{"compound": "tetragonal TaO2(100)/cubic BAs(110) interface", "method": "r2SCAN+rVV10 with HSE06 band edges", "remark": "this method failed a lab check: a barrier's change between two metals on one substrate", "φBn [eV]": 1.11, "φBp [eV]": 0.649}
{"compound": "BeTe(001) with a HfC overlayer", "method": "r2SCAN with HSE06 band edges", "remark": "this method failed a lab check: a barrier's change between two contacts on one III–V crystal; this method failed a lab check: a barrier's change between two nitrides or other such compounds on Si or Ge", "φBn [eV]": 0.822, "φBp [eV]": 1.59}
{"compound": "Ga(010)–1L MoSe2 interface", "method": "r2SCAN+rVV10 with HSE06 band edges", "remark": "this method failed a lab check: a barrier's change between two contacts, against spectra", "φBn [eV]": 0.674, "φBp [eV]": 1.13}
{"compound": "hexagonal Ti(10-10)/orthorhombic BaCl2(101) interface", "method": "r2SCAN+rVV10 with HSE06 band edges", "remark": "this method failed a lab check: a barrier's change between two metals on one substrate", "φBn [eV]": 1.05, "φBp [eV]": 5.20}
{"compound": "tetragonal NbGa3(001)/cubic SrS(100) interface", "method": "r2SCAN+rVV10 with HSE06 band edges", "remark": "this method failed a lab check: a barrier's change between two metals on one substrate", "φBn [eV]": 1.05, "φBp [eV]": 2.36}
{"compound": "IrGe on GaP(110)", "method": "r2SCAN with HSE06 band edges", "remark": "this method failed a lab check: a barrier's change between two contacts on one III–V crystal; this method failed a lab check: a barrier's change between two nitrides or other such compounds on Si or Ge", "φBn [eV]": 1.38, "φBp [eV]": 0.852}
{"compound": "ZnTe(001) with an α-FeSi2 overlayer", "method": "r2SCAN with HSE06 band edges", "remark": "this method failed a lab check: a barrier's change between two contacts on one III–V crystal; this method failed a lab check: a barrier's change between two nitrides or other such compounds on Si or Ge", "φBn [eV]": 1.19, "φBp [eV]": 0.768}
{"compound": "Pt(111)–1L ZrSe3 interface", "method": "r2SCAN+rVV10 with HSE06 band edges", "remark": "the sheet didn't stay whole; this method failed a lab check: a barrier's change between two contacts, against spectra", "φBn [eV]": 0.337, "φBp [eV]": 0.887}
{"compound": "trigonal Ti6O(0001)/cubic AlSb(111)A interface, fit 2", "method": "r2SCAN+rVV10 with HSE06 band edges", "remark": "this method failed a lab check: a barrier's change between two metals on one substrate", "φBn [eV]": 0.892, "φBp [eV]": 0.662}
{"compound": "hexagonal Hf5Ge3(10-10)/tetragonal InGaSb2(100) [zincblende (110)] interface", "method": "r2SCAN+rVV10 with HSE06 band edges", "remark": "this method failed a lab check: a barrier's change between two metals on one substrate", "φBn [eV]": -0.0343, "φBp [eV]": 0.147}
{"compound": "cubic Au(111)/monoclinic ZnWO4(010) interface", "method": "r2SCAN+rVV10 with HSE06 band edges", "remark": "this method failed a lab check: a barrier's change between two metals on one substrate", "φBn [eV]": 1.47, "φBp [eV]": 2.87}
{"compound": "R-3m PtCoO2(0001) on F-43m ZnS(111)A", "method": "r2SCAN+rVV10 with HSE06 band edges", "remark": "this method failed a lab check: a barrier's change between two metals on one substrate", "φBn [eV]": 2.30, "φBp [eV]": 1.11}
{"compound": "cubic Au(100)/tetragonal ZnGa2Se4(001) interface", "method": "r2SCAN+rVV10 with HSE06 band edges", "remark": "this method failed a lab check: a barrier's change between two metals on one substrate", "φBn [eV]": 1.49, "φBp [eV]": 0.934}
{"compound": "cubic HoRh(100)/hexagonal GaN(11-20) interface", "method": "r2SCAN+rVV10 with HSE06 band edges", "remark": "this method failed a lab check: a barrier's change between two metals on one substrate; 4f levels left out", "φBn [eV]": 1.21, "φBp [eV]": 1.99}
{"compound": "scheelite-structured SrMoO4(112)–Re(0001) interface", "method": "r2SCAN+rVV10 with HSE06 band edges", "φBn [eV]": 1.11}
{"compound": "P42/nmc Nb4O5(101) on P63mc PbI2(0001) [4H polytype]", "method": "r2SCAN+rVV10 with HSE06 band edges", "remark": "this method failed a lab check: a barrier's change between two metals on one substrate", "φBn [eV]": -0.276, "φBp [eV]": 2.47}
{"compound": "zircon-structured HfSiO4(100)–Pt(001) interface", "method": "r2SCAN+rVV10 with HSE06 band edges", "φBn [eV]": 3.59}
{"compound": "cubic Al(100)/cubic GaP(100) interface, fit 3", "method": "r2SCAN+rVV10 with HSE06 band edges", "remark": "this method failed a lab check: a barrier's change between two metals on one substrate", "φBn [eV]": 1.22, "φBp [eV]": 0.997, "lab value": "Al on GaP: Schottky barrier for electrons 1.05 eV (300 K), Schottky barrier for holes 1.15 eV ((-1-1-1) face, 300 K, p-type, chemically etched surface)"}
{"compound": "cubic TiN(100)/tetragonal CuAlTe2(001) interface", "method": "r2SCAN+rVV10 with HSE06 band edges", "remark": "this method failed a lab check: a barrier's change between two metals on one substrate", "φBn [eV]": 1.08, "φBp [eV]": 1.03}
{"compound": "cubic VTc(110)/cubic ZnGa2O4(110) interface", "method": "r2SCAN+rVV10 with HSE06 band edges", "remark": "this method failed a lab check: a barrier's change between two metals on one substrate", "φBn [eV]": 1.13, "φBp [eV]": 3.29}
{"compound": "orthorhombic Ag3Sn(100)/cubic MgS(100) interface", "method": "r2SCAN+rVV10 with HSE06 band edges", "remark": "this method failed a lab check: a barrier's change between two metals on one substrate", "φBn [eV]": 1.70, "φBp [eV]": 2.13}
{"compound": "tetragonal TiSb2(110)/cubic MgO(100) interface", "method": "r2SCAN+rVV10 with HSE06 band edges", "remark": "this method failed a lab check: a barrier's change between two metals on one substrate", "φBn [eV]": 4.48, "φBp [eV]": 2.22}
{"compound": "tetragonal In(101)/trigonal HfSe2(0001) interface", "method": "r2SCAN+rVV10 with HSE06 band edges", "remark": "this method failed a lab check: a barrier's change between two metals on one substrate", "φBn [eV]": 0.196, "φBp [eV]": 0.803}
{"compound": "GaSb(001) with a PtGe2 overlayer", "method": "r2SCAN with HSE06 band edges", "remark": "this method failed a lab check: a barrier's change between two contacts on one III–V crystal; this method failed a lab check: a barrier's change between two nitrides or other such compounds on Si or Ge", "φBn [eV]": 0.399, "φBp [eV]": 0.139}
{"compound": "Fm-3m Au(111) on Fm-3m Li3Sb(110), fit 3", "method": "r2SCAN+rVV10 with HSE06 band edges", "remark": "this method failed a lab check: a barrier's change between two metals on one substrate", "φBn [eV]": 0.585, "φBp [eV]": 0.443}
{"compound": "Fm-3m Ag(100) on Fd-3m Ge(100)", "method": "r2SCAN+rVV10 with HSE06 band edges", "remark": "this method failed a lab check: a barrier's change between two metals on one substrate", "φBn [eV]": 0.635, "φBp [eV]": 0.0356, "lab value": "Ag on Ge: Schottky barrier for electrons 0.54 eV (300 K)"}
{"compound": "tetragonal MoO2(100)/monoclinic ZrO2(110) interface", "method": "r2SCAN+rVV10 with HSE06 band edges", "remark": "this method failed a lab check: a barrier's change between two metals on one substrate", "φBn [eV]": 2.75, "φBp [eV]": 2.45}
{"compound": "amorphous Al0.6La0.4O1.5 gate dielectric on 4H-SiC", "method": "r2SCAN with hybrid band edges", "remark": "a learned potential made the glass; this method failed a lab check: barrier for electrons", "barrier height for electrons going from the semiconductor to the insulator [eV]": 1.01}
{"compound": "P-3m1 Ag2F(10-10) on I4/mmm Nd2O2Te(103)", "method": "r2SCAN+rVV10 with HSE06 band edges", "remark": "this method failed a lab check: a barrier's change between two metals on one substrate; 4f levels left out", "φBn [eV]": 2.05, "φBp [eV]": 0.123}
{"compound": "tetragonal Pd4Se(110)/cubic CaS(100) interface", "method": "r2SCAN+rVV10 with HSE06 band edges", "remark": "this method failed a lab check: a barrier's change between two metals on one substrate", "φBn [eV]": 1.48, "φBp [eV]": 1.91}
{"compound": "hexagonal MoC(11-20)/hexagonal GaN(11-20) interface", "method": "r2SCAN+rVV10 with HSE06 band edges", "remark": "this method failed a lab check: a barrier's change between two metals on one substrate", "φBn [eV]": 0.311, "φBp [eV]": 2.89}
{"compound": "cubic LaPd3(111)/cubic BAs(111)A interface, fit 3", "method": "r2SCAN+rVV10 with HSE06 band edges", "remark": "this method failed a lab check: a barrier's change between two metals on one substrate", "φBn [eV]": 1.20, "φBp [eV]": 0.558}